Simulation summary

DFT-PBEsol run on CuZn3O4 in Cm finished: net spin moment = 0.1 μB per atom
PBE+D3(BJ) run on ZnZrI6 in R3 finished: length of lattice vector a = 7.075 Å, lattice constant c = 20.08 Å, calculated density = 5.255 g/cm3, mean nearest-neighbour distance = 2.846 Å, smallest first-neighbour distance of zinc = 2.840 Å, longest Zn bond length in the first coordination shell = 2.850 Å
PBE+D3(BJ) run on 1T-TiTe2 in No. 164, (0001) biaxial strain, ε = +2% finished: out-of-plane strain normal to (0001) = -1.281 %
DFT-PBE run on monoclinic ZrMo5N6 in No. 12 finished: electronic density of states near the Fermi level (within about 0.4 eV) = 0.404 states/eV per atom